| formula | system | theory | remark | result |
|---|---|---|---|---|
| alpha-gallium nitride | Va_Ga–Sn_Ga pair, charge -1, spin 1/2, about C1 symmetry, nucleus: Ga with 4 N at 1.92 to 1.96 Å, 1.92 Å from the atom with the most spin, the higher in isotropic coupling's size of 2 such | DD-PBE0 on HSE06 geometries | - | quadrupole coupling eQVzz/h of ⁶⁹Ga 12.2 MHz; net spin on the atom (in its Voronoi cell) -0.004 electrons |
| β-gallium oxide | Va_Ga–F_O pair, charge +1, spin 3/2, on the Ga site with 4 O at a mean 1.84 Å and the O site with 3 Ga at a mean 1.91 Å, about Cs symmetry, nucleus: Ga with 6 O at 1.91 to 2.06 Å, 3.42 Å from the atom with the most spin, mean of 2 alike | DD-PBE0 on HSE06 geometries | the ground state is unsure; the sign means little, as η is near 1 | quadrupole coupling eQVzz/h of ⁶⁹Ga 10.9 MHz |